DFT results

Formula  Symmetry  Functional  Formation energy [eV per atom]
sodium lithium vanadium hydride Na2LiVH6  Fm-3m  PET-OMat-S (machine-learned potential)  -0.13